- NaCuHfSe₂S (#63): r²SCAN shifted to the HSE06 gap static refractive index n(0) 2.84, optical permittivity ε_opt 8.08, refractive index at a wavelength of 589 nm 3.15, long-wavelength refractive-index anisotropy 0.414, refractive-index anisotropy at 589 nm 0.380, direct absorption onset at α = 1 μm⁻¹ 1.37 eV
- ErPtSb (#216): HSE (remark: 4f levels left out) theoretical band gap Eg 0.67 eV
- pyrochlore Dy₂Sn₂O₇: r²SCAN shifted to the HSE06 gap (remark: 4f levels left out) static refractive index n(0) 1.94, optical permittivity ε_opt 3.77, refractive index at a wavelength of 589 nm 1.97, Abbe's number 43, direct absorption onset at α = 1 μm⁻¹ 5.15 eV, theoretical absorption threshold measured from the band-gap energy 0.61 eV
- Zr₂NbCu (#123): r²SCAN resistivity–mean free path product along the worst axis 11.9 ×10⁻¹⁶ Ω m²
- Ca₂Pt₄AgSn₃ (#115): r²SCAN resistivity–mean free path product along the worst axis 24.9 ×10⁻¹⁶ Ω m²
- Pt₃Ag (#123): r²SCAN unscreened free-carrier plasma energy ħω_p 5.78 eV, lowest bare plasma energy over all polarisations 3.73 eV, negative of the ratio of the real to the imaginary part of the permittivity at 633 nm 0.82, opaque-surface solar absorptance α_sol 26 %, visible light transmittance of a 10 nm film 21 %, width of the hyperbolic region 0.00 eV
- Ti₃TaMo₈ (#71): r²SCAN number of 3d electrons per titanium atom in filled states 2.8, mean energy of the filled titanium 3d states measured from the Fermi level -1.55 eV, number of 5d electrons per tantalum atom in filled states 3.9, mean energy of the filled tantalum 5d states measured from the Fermi level -2.23 eV, number of 4d electrons per molybdenum atom in filled states 5.3, mean energy of the filled molybdenum 4d states measured from the Fermi level -2.16 eV
- Zr₅Si₂Se₂ (#64): r²SCAN CIELAB lightness L* 76, a* 0.00, b* value 7, C*ab 7
- Y₃Pt₄Al₄ (#71): r²SCAN cell volume per atom 18.9 A^3/atom
- K2Cd2IrO6 (C2/m): r²SCAN shifted to the HSE06 gap theoretical absorption threshold measured from the band-gap energy 0.04 eV, direct absorption onset at α = 10 μm⁻¹ 1.90 eV, theoretical maximum power conversion efficiency of a 0.5 μm thick solar cell from direct absorption 29.2 %
- TaVNi (#74): r²SCAN cell volume per atom 13.8 A^3/atom
- BiSn₄TeSe₂ (#10): r²SCAN+rVV10 ε1 at 633 nm -15, ε2 at 633 nm 42